DFT results

DD-PBE0 on HSE06 geometries gives interstitial sodium paired with magnesium at the silicon position (Na_i–Mg_Si) in alpha-quartz SiO2 (P3221) (charge 0, spin 1/2, about C1 symmetry, nucleus: Mg with 4 O at 1.82 to 1.97 Å, part of the defect, 1.97 Å from the atom with the most spin) (remark: the isotropic part lacks core polarization) an A_iso(²⁵Mg) of 4.34 MHz and an anisotropic ²⁵Mg hyperfine coupling constant b (A∥ = a + 2b) of 0.13 MHz. LC-ωPBE-D3(BJ)/SMD//B3LYP-D4 predicts that Si–Ge oxidation by H2O2(aq) in SiGe modeled as the Si(GeH3)(OH)2-GeH3 cluster (with 4 extra water molecules treated explicitly, 1 mol L⁻¹ etchant, oxidation via a multistep mechanism) (remark: this method missed its lab check) has a relative Gibbs energy of the pre-reactive complex (25 °C, separated reactants as zero) of 14.7 kJ/mol, a G_rel of the Si–O bond-forming, H-transfer transition state TS1 (25 °C, zero at separated reactants) of 69.8 kJ/mol, a Gibbs free energy of the intermediate (adduct) relative to the separated reactants at 25 °C of 67.5 kJ/mol, a ΔG(TS2) vs. separated reactants, Ge–O bond forming, Si–Ge and O–O bonds breaking, 2 H transfers, T = 25 °C of 99.9 kJ/mol and a relative Gibbs energy of the post-reaction complex (25 °C, separated reactants as zero) of -448.4 kJ/mol. r2SCAN molecular dynamics gives the recoil ejection of HfF2 from the surface of amorphous HfO2 (6.7 OH per nm²) after substitution of F for OH at 3.3 per nm² (Hf at z_top − 1.91 Å (z_top = highest atom), HfF2 kicked as one unit along the outward normal with its shared ligands, bonded to the surface via 4 Hf-O and 1 F-Hf, A = 1.19 nm², T = 0 K, 13.9 eV recoil, single trajectory) (remark: may be off, as the trajectory didn't conserve energy well; a learned potential made the glass) a change in potential energy ΔU at t = 14.8 fs of 1.49 eV, a change in potential energy ΔU at t = 31.3 fs of 3.91 eV, a change in potential energy ΔU at t = 50.8 fs of 6.07 eV, a change in potential energy ΔU at t = 74.8 fs of 8.02 eV, a change in potential energy ΔU at t = 110.8 fs of 9.66 eV and a change in potential energy ΔU at t = 175.3 fs of 10.18 eV. harmonic transition-state theory on rev-vdW-DF2 gives the reaction Al(N(CH3)2)(Cp)* → Al(N(CH3)2)* + (Cp)* on Al/Cu-terminated η2-CuAl(001) (axes b < c < a) (remark: this method missed its lab check on barriers) a lg(k_fwd/s⁻¹) at 200 °C of 7.2, a lg(k_fwd/s⁻¹) at 300 °C of 8.0, a lg(k_fwd/s⁻¹) at 400 °C of 8.7 and a log10 of the site-normalized backward rate constant in s⁻¹ at unit coverages, 300 °C of 6.7. DFT (r2SCAN) gives cleavage fracture on a (111) plane decorated with Si_Ir substitutional defects in Ir (Fm-3m) (Si at the cleaved surface after relaxation, Si areal density 3.91 nm⁻², i.e. 1 per 4 in-plane primitive cells, uncharged cell, interlayer spacing 2.22 Å at the cut) a vacuum work function (of the face with Si) of 5.30 eV. DFT (r2SCAN) gives an In atom (bonded to 6 O at 2.11 to 2.27 Å) in amorphous In-Zn oxide (In:Zn = 2:1) (defect-free, quenched sample 4) (remark: such values missed their lab check, which had only other elements; a learned potential made the glass) a C_Q(¹¹⁵In) of 172 MHz and an EFG asymmetry parameter η of 0.48. hybrid DFT (HSE06) predicts that Ga on Al's site next to S on N's site in wurtzite AlN (P63mc) (in its lowest form at each charge) (remark: not checked against measurements) has a relaxation volume of the defect with charge 0 of 16.5 Å³, a formation energy sensitivity to equibiaxial tensile strain in the (001) plane for the defect with charge 0, ∂E_form/∂ε of -273 meV/%, a lowest slope of formation energy vs. tensile strain among defect orientations, uniaxial stress along [100], charge 0 of -102 meV/% and a rate of change of the formation energy with uniaxial-stress tensile strain along [100], q = 0, highest value over orientations of -94 meV/%. DFT (r2SCAN) gives a Ga atom (bonded to 4 O; 3.25 Å from the defect) at interstitial H (charge +1; as a hydroxyl; nearest metals Zn at 2.3 Å, Zn at 2.5 Å, Ga at 2.7 Å, Ga at 3.0 Å and In at 3.0 Å) in non-crystalline InGaZnO4 formed by cooling at 270 kelvin per picosecond (remark: such values missed their lab check; a learned potential made the glass) a ⁷¹Ga NMR quadrupolar coupling parameter C_Q of -23.1 MHz and an EFG asymmetry parameter η of 0.70. hybrid DFT (HSE06) gives Ti on Hf's site next to a vacancy of O in HfSiO4 (I41/amd) (charge -2, spin 1, about Cs symmetry, nucleus: Ti with 6 O at 2.21 to 2.55 Å, part of the defect and with the most spin) (remark: transition-metal guests' couplings missed their lab check; much of the isotropic part may be the PAW potential's error; the orbital term is left out, and may be large) a principal value of A(⁴⁷Ti) with the smallest magnitude of 25.0 MHz, a ⁴⁷Ti hyperfine matrix eigenvalue with the second-largest absolute value of 41.0 MHz, a ⁴⁷Ti principal hyperfine coupling constant (largest in magnitude) of 44.6 MHz and a core-polarization contribution to the ⁴⁷Ti isotropic hyperfine coupling of 48.7 MHz. hybrid DFT (HSE06) predicts that Re on Si's site in β-Si3N4 (P63/m) (charge 0, spin 1/2, about Cs symmetry, nucleus: N with 2 Si at 1.70 to 1.72 Å and 1 Re at 1.89 Å, 1.89 Å from the atom with the most spin) has an a_iso(¹⁴N) of -2.48 MHz, a ¹⁴N anisotropic hyperfine constant b (A∥ = a + 2b) of 0.31 MHz, a ¹⁴N NQCC of 0.77 MHz, an EFG asymmetry parameter η of 0.32, a net spin within the atom's Voronoi cell of 0.001 electrons and a s contribution to the site's PAW-sphere spin magnetisation of -0.001 electrons. HSE06 on r2SCAN+rVV10 geometries predicts that vacancy-compensated N-doped Hf0.5Zr0.5O2 in the antipolar Pbca phase (anion sites 3.12% N, O sites 1.56% vacant) (Hf16Zr16O61N2 SQS supercell, one configuration, matched to the polar phase's (111) plane at +2% biaxial strain, own lowest-energy orientation) (remark: not checked against measurements) has a ΔE relative to the polar Pca2_1 film of 2.0 meV per formula unit. DFT (PBEsol) gives chromium at the indium position (Cr_In) in bixbyite In2O3 (In site with C2 symmetry, neutral charge state, 3 unpaired electrons) (remark: sensitive to a small gap between the defect's levels) a Cr–O bond-stretching force constant (2 nearest O neighbours) of 3.0 eV/Å², a Cr–O bond-stretching force constant k (3rd–4th closest O atoms) of 2.4 eV/Å² and a k_stretch(Cr–O) for the 5th–6th nearest O of 1.1 eV/Å². r2SCAN+rVV10 gives the reaction Zn-O + H2O → Zn-OH + H-O of one molecule with one Zn-O bond in non-crystalline ZnSnO3 (at one 1.99 Å bond picked as typical, with the attacked Zn bonded to 4 O, and the leaving O to 4 Zn at angles of 90°, 109° and 113° to the bond, with the molecule beside it, before it reacts) (remark: a learned potential made the glass; other bonds change too) a distance of the departing oxygen atom from the attacked zinc atom of 1.97 Å, a Zn(attacked)–O(molecule) distance of 3.54 Å, an internuclear distance r from the transferred H to the O of the attacking molecule of 1.01 Å and an O···H distance (leaving atom to transferred atom) of 2.90 Å. DFT (r2SCAN) gives an interfacial Si dangling bond with two Si and one Ge neighbours at SiO2 on Si0.75Ge0.25(110) coherently strained to Si (0.8 Å into the Si0.75Ge0.25 from interface 2, total charge +1, reaction: Si-H + H in a bond of the channel → bare Si + H2) (remark: one path at one site in one model; the reactants have a lower arrangement; only H's modes are counted; the same calculation in HSE06 missed its lab check) a forward-barrier shift from zero-point motion with hydrogen of -0.084 eV, a forward-barrier shift from zero-point motion with deuterium of -0.059 eV, a zero-point shift of the backward barrier, protium of -0.046 eV, a change in reverse barrier height due to zero-point energy, D case of -0.033 eV, a reaction-energy shift from zero-point motion for ¹H of -0.037 eV and a ZPE correction to the reaction energy (D) of -0.026 eV. HSE06-D3(BJ)//r2SCAN+rVV10 predicts that the reaction Al(HCOO)2* + F* + HCOOH(g) → Al(HCOO)3* + HF(g) at a top Al atom (originally bonded to 5 F) on (11-20) facet of α-AlF3 (lateral cell area of 1.39 nm²) (remark: not checked against measurements; a state may be metastable) has a reaction energy of ligand uptake of -0.13 eV. HISS gives interstitial H near the interface of pseudomorphic Si on Si0.75Ge0.25(001) (depth 4.1 Å in Si (interface 1), bonded to 2 Si in charge state +1 and to 1 Si in charge state -1) (remark: one site in one model; a metastable level in HSE06; the same calculation in HSE06 missed its lab check) a (+1/0) charge transition level above the VBM of Si0.75Ge0.25 of 0.93 eV and a (0/-1) charge transition level above the VBM of Si0.75Ge0.25 of 0.74 eV. DFT-LDA predicts that TiO2:Pb,F (rutile, 1 Pb_Ti + 2 F_O in 16 f.u.) (most stable configuration found, cell and ions fully relaxed, C2 symmetry, ideal rutile axes (a ≤ b)) (remark: not checked against measurements; the rutile cell can't hold a distortion that may lower it) has a lattice parameter a of 4.606 Å, a b-axis lattice constant of 4.606 Å, a unit-cell edge length c of 2.979 Å, a V_cell/Z of 31.59 Å³ and a largest deviation of α, β or γ from 90° of 1.5 °. LAK with a full core hole on r2SCAN geometries predicts that an O atom (of a hydroxyl; neighbours Ga at 1.95 Å (which has 5 O), Zn at 1.97 Å (4 O); H at 0.990 Å; 0.99 Å from the defect) at interstitial H (charge +1; as a hydroxyl; nearest metals Zn at 2.2 Å, Zn at 2.6 Å, Ga at 2.7 Å, Ga at 2.8 Å and In at 2.9 Å) in amorphous oxide with a metal composition of In:Ga:Zn = 1:2:1 (1 eV broadening, energies calibrated against the measured ZnO peak) (remark: such values missed their lab check; a learned potential made the glass) has an O K-edge absorption onset at a cross section of 0.25 Mb of 533.82 eV, an O K-edge XAS centroid (528–548 eV) of 539.69 eV, a X-ray absorption peak energy Ep (O K edge, 1st of 2 peaks) of 536.4 eV and an O K-edge XAS peak position (peak 2 of 2) of 539.7 eV. transition-state theory on RPBE with r2SCAN+rVV10's prefactor predicts that Ag/Al(111) (single adatom, B step, triangular microfacet) (remark: the same calculation in r2SCAN+rVV10 missed its lab check on barriers; only a scale, as the barrier is under 3 kT) has a hop frequency per pathway on the terrace at 25 °C of 1.2e+11 s⁻¹, a hop frequency per pathway on the terrace at 100 °C of 1.9e+11 s⁻¹, a hop frequency per pathway on the terrace at 250 °C of 3.4e+11 s⁻¹ and a hop frequency per pathway on the terrace at 400 °C of 4.7e+11 s⁻¹. HSE06 on r2SCAN geometries predicts that a Ga atom (bonded to 4 O; 3.15 Å from the defect) at interstitial H (charge -1; as a hydroxyl; nearest metals Ga at 2.4 Å, Ga at 2.6 Å, Ga at 2.8 Å, Ga at 2.8 Å and Ga at 2.9 Å) in amorphous Ga2O3 (a-Ga2O3) (remark: such values missed their lab check; a learned potential made the glass; metals trap two of the electrons) has a ⁷¹Ga NMR quadrupolar coupling parameter C_Q of 29.6 MHz. hybrid DFT (HSE06) predicts that tin at a substitutional site paired with gold at a substitutional site (Sn_Si–Au_Si) in Si-I (charge +1, spin 1, about C3v symmetry, nucleus: Au with 3 Si at 2.42 Å and 1 Sn at 2.70 Å, part of the defect and with the most spin) (remark: transition-metal guests' couplings missed their lab check; the ground state is unsure; the orbital term is left out, and may be large) has a ¹⁹⁷Au hyperfine A-tensor eigenvalue closest to zero of -24.2 MHz, an A(¹⁹⁷Au) principal value (second largest in magnitude) of -24.2 MHz, a ¹⁹⁷Au principal hyperfine coupling constant of largest magnitude of -56.3 MHz and a ¹⁹⁷Au isotropic hyperfine coupling from core spin polarization of -1.72 MHz. DFT (r2SCAN) gives an O atom (bonded to 2 Ga and 1 Zn at 1.86 to 1.99 Å) in amorphous oxide with a metal composition of In:Ga:Zn = 1:3:2 (pristine, quenched model 6) (remark: such values missed their lab check; a learned potential made the glass) a C_Q (e²qQ/h) of ¹⁷O of 4.75 MHz and an EFG asymmetry parameter η of 0.42. optB88-vdW on rev-vdW-DF2 geometries gives an ordered monolayer of the phosphonic acid C8H19O3P (R-PO(OH)2 → RPO3H* + ½ H2, R = octyl) on bare (110)-oriented NiAl surface (molecular coverage 3.46 nm⁻², 2 per periodic cell) (remark: not checked against measurements) a per-molecule reaction energy ΔEr (from the uncoated surface and gaseous reactant, ΔEr < 0 favorable) of -3.26 eV. DD-PBE0 on HSE06 geometries gives iron at the gallium position paired with beryllium at the gallium position (Fe_Ga–Be_Ga) in wurtzite GaN (P63mc) (charge -1, spin 5/2, about C1 symmetry, nucleus: Ga with 4 N at 1.94 to 1.96 Å, 3.21 Å from the atom with the most spin, mean of 2 alike) (remark: the isotropic part lacks core polarization) a ⁶⁹Ga isotropic hyperfine coupling of 6.67 MHz and a dipolar hyperfine coupling T(⁶⁹Ga) (A∥ = A_iso + 2T) of 0.91 MHz.